{"compound": "bare TiN(100) slab", "system": "reaction Mo(CO)6 → Mo(CO)5* + CO* at a full inhibitor layer of butylphosphonic acid (bound by BuPO3H2 → PC4H10O3* + ½ H2; 5.6 per nm²), 1.78 nm² surface unit cell", "method": "rev-vdW-DF2//r²SCAN+rVV10", "remark": "not checked against measurements; a surface atom is drawn up, over an unknown barrier; from a constrained structure, not a true saddle; its electronic state is in doubt", "transition-state energy (relative to the separated reactants) [eV]": 8.91, "activation barrier (from the adsorbed state) [eV]": 9.15, "shift of the transition-state energy by the inhibitor (inhibited less uninhibited surface, each at its best site) [eV]": 9.48}
{"compound": "bare Ru(0001) surface", "system": "reaction HfCp(NMe2)3 → C11H22HfN3* + H* (by C-H scission; HfCp(NMe2)3 = (cyclopentadienyl)tris(dimethylamido)hafnium) at a full inhibitor layer of benzenethiol (bound by PhSH → C6H5S* + ½ H2; 1.9 per nm²), less one molecule per cell,, 1.57 nm² surface unit cell", "method": "rev-vdW-DF2//r²SCAN+rVV10", "remark": "not checked against measurements; an unconfirmed saddle; the inhibitors move aside, over an unknown barrier", "transition-state energy (relative to the separated reactants) [eV]": -1.07, "activation barrier (from the adsorbed state) [eV]": 0.42, "shift of the transition-state energy by the inhibitor (inhibited less uninhibited surface, each at its best site) [eV]": 1.26}
{"compound": "amorphous HfO2 with 6.7 OH per 100 Å² of surface", "system": "reaction HfCl4 → HfCl3* + Cl* at a full inhibitor layer of hexafluoroacetylacetone (enol) (bound by Hhfac + OH* → C5HO2F6* + H2O; 2.5 per nm²), less one molecule per cell,, 1.19 nm² surface unit cell", "method": "ωB97M-V//r²SCAN+rVV10", "remark": "not checked against measurements; one patch of a glass that a learned potential made; the reference layer relaxed to a lower form", "transition-state energy (relative to the separated reactants) [eV]": -1.34, "activation barrier (from the adsorbed state) [eV]": 0.46, "shift of the transition-state energy by the inhibitor (inhibited less uninhibited surface, each at its best site) [eV]": 1.21, "reaction energy (from the separated reactants to the adsorbed products) [eV]": -2.21}
{"compound": "bare Cu(111)", "system": "reaction Ru(EtCp)(dmpd) → C14H19Ru* + H* (by C-H scission; Ru(EtCp)(dmpd) = (2,4-dimethylpentadienyl)(ethylcyclopentadienyl)ruthenium) at a full inhibitor layer of acetylacetone (enol) (bound by Hacac → C5H7O2* + ½ H2; 2.7 per nm²), less one molecule per cell,, 1.48 nm² cell", "method": "rev-vdW-DF2//r²SCAN+rVV10", "remark": "not checked against measurements; the inhibitors move aside, over an unknown barrier", "transition-state energy (relative to the separated reactants) [eV]": 0.78, "activation barrier (from the adsorbed state) [eV]": 1.71, "shift of the transition-state energy by the inhibitor (inhibited less uninhibited surface, each at its best site) [eV]": 0.44, "reaction energy (from the separated reactants to the adsorbed products) [eV]": -0.01}
{"compound": "amorphous SiO2 with 4.1 OH per nm²", "system": "reaction [C6H5O3P]H* + MoO2Cl2 → [C6H5O3P]MoO2Cl* + HCl at a full inhibitor layer of phenylphosphonic acid (bound by PhPO3H2 + OH* → PC6H6O3* + H2O; 3.4 per nm²), 1.45 nm² cell", "method": "r²SCAN+rVV10", "remark": "not checked against measurements; one patch of a glass that a learned potential made; the slab has a lower form", "transition-state energy (relative to the separated reactants) [eV]": 0.04, "activation barrier (from the adsorbed state) [eV]": 1.16, "reaction energy (from the separated reactants to the separated products) [eV]": -0.36}
{"compound": "bare W(110) surface", "system": "reaction Mo(NtBu)2(NMe2)2 → Mo(NtBu)2(NMe2)* + NMe2* (Mo(NtBu)2(NMe2)2 = bis(tert-butylimido)bis(dimethylamido)molybdenum) at a full inhibitor layer of aniline (bound by aniline → C6H6N* + ½ H2; 2.7 per nm²), less one molecule per cell,, 1.48 nm² surface unit cell", "method": "r²SCAN+rVV10", "remark": "not checked against measurements; an unconfirmed saddle", "transition-state energy (relative to the separated reactants) [eV]": -0.17, "activation barrier (from the adsorbed state) [eV]": 1.08, "shift of the transition-state energy by the inhibitor (inhibited less uninhibited surface, each at its best site) [eV]": 5.27}